DFT results

B2GP-PLYP-D3(BJ)//ωB97X-D3(BJ) run on electron-attachment-induced fragmentation of vapor-phase SiFI2 into SiI2⁻ and neutral F (remark: not checked against measurements) finished: thermochemical reaction threshold ΔE(0 K) = 2.96 eV
RPBE at r²SCAN's lattice run on alpha-alumina, F-N pair (F_O–N_O), charge 0, C1 symmetry, local vibrational mode: the only one (remark: its lab check passed, but had no case like this) finished: harm. freq. = 930 cm⁻¹
transition-state theory on r²SCAN+rVV10 run on clean (10-10) face of GaN, reaction NH2N(CH3)2(g) → NH2* + N(CH3)2* (dissociative adsorption; NH2 goes to the N atom and N(CH3)2 to the Ga atom) at two top atoms that surface each other across a trough (bare Ga and bare N), 1.32 nm² cell (remark: this method missed its lab check on barriers) finished: log10 r (r in s⁻¹ per free site), from the gas phase at 1 Torr and 700 °C = 0.0, log10 r (r in s⁻¹ per free site), from the gas phase at 1 Torr and 900 °C = 0.3, log10 r (r in s⁻¹ per free site), from the gas phase at 1 Torr and 1100 °C = 0.6, log10 of the surface reaction rate constant in s⁻¹, starting from the adsorbed state, at 700 °C = 2.0, log10 of the surface reaction rate constant in s⁻¹, starting from the adsorbed state, at 900 °C = 4.2, log10 of the surface reaction rate constant in s⁻¹, starting from the adsorbed state, at 1100 °C = 5.8
HSE06 on r²SCAN geometries run on amorphous mixed oxide of indium, gallium and zinc in the atomic proportions 1:3:2, O atom (bonded to 2 Ga and 1 Zn; 3.02 Å from the defect) at an O vacancy (charge +2; the missing O was bonded to 2 Ga and 1 Zn; nearest metals Ga at 2.3 Å, Zn at 2.7 Å, Ga at 3.2 Å, Ga at 3.4 Å and Zn at 3.5 Å) (remark: such values missed their lab check; a learned potential made the glass) finished: oxygen-17 quadrupolar coupling C_Q = 4.93 MHz
ωB97X-D3(BJ) run on gaseous Hf(NMe2)3(NEtMe), name: tris(dimethylamido)(ethylmethylamido)hafnium finished: minimum Hf–N distance between central atom and ligand = 2.046 Å, longest Hf(center)–N(ligand) distance = 2.053 Å, smallest nitrogen–hafnium–nitrogen angle = 107 degrees, widest angle at hafnium between two Hf–N bonds = 113 degrees
r²SCAN + Landauer transport run on N at the Σ5 (210)[001] symmetric tilt grain boundary in fcc Rh, interstitial, 3.1 solute atoms per nm² (remark: this method missed its lab check on pure metals' clean boundaries; may not be converged) finished: impurity-induced excess boundary resistance (resistance × area) = 0.089 fΩ m², resistance-area product = 0.398 fΩ m², mean electron reflection probability = 48.4 %, conductance per area from the Landauer formula = 1.216 ×10¹⁵ S/m²
RPBE//rev-vdW-DF2 run on MoO2(NH3)Cl2(ad) → MoO2(NH2)Cl2(ad) + H(ad) on β-Mo2N(001) (Mo/N-terminated) (remark: only an estimate, as no saddle converged) finished: forward activation barrier from the adsorbed reactant = 2.14 eV
HSE run on Bi3In4Pb [I4/mcm, no. 140], r2SCAN structure (remark: without dispersion, so weakly bound layers or chains may lie too far apart) finished: Fermi velocity averaged over the Fermi surface = 7.50 ×10⁵ m/s
HSE run on sinoite (disilicon dinitride oxide), Al in an interstitial position, with the pure elements as reservoirs (remark: a lower state may be missing; the guest may have taken a host atom's site; not checked against measurements) finished: defect formation energy at the valence band maximum (q = 0) = 4.64 eV, defect formation energy at the valence band maximum (q = -1) = 9.12 eV
GGA-PBEsol run on otherwise H-covered Si(001)-2×1, band of the scissor of SiH2 bonded to two Si (one mode per cell) at the reacting site before the step Cl* + H* → HCl(g) (with one atom from each of two neighbouring top atoms that aren't dimerised (SiH-Cl and SiH-H); each site atom also has an outer H), 2.4 nm² cell finished: harm. freq. = 849 cm⁻¹
r²SCAN+rVV10 run on α-quartz SiO2(10-10) with 7.6 vicinal silanols per nm², band of the Si-O stretch of OH bonded to Si (mixed with the motion of the slab's own bonds; the higher in wavenumber of 2 such; 5 modes per cell), 1.3 nm² cell (remark: such values missed their lab check in r2SCAN+rVV10) finished: intensity-weighted band centre (harmonic) = 990 cm⁻¹, harmonic band position after H → D exchange = 987 cm⁻¹
scalar-relativistic PBE0 run on isolated P⁰–Hg⁰ atom pair, lowest electronic state found, relative to the separate atoms (remark: not checked against measurements) finished: E_int at R = 2 Å = 1.435 eV, E_int at R = 2.2 Å = 0.519 eV, E_int at R = 2.4 Å = 0.048 eV, E_int at R = 2.6 Å = -0.094 eV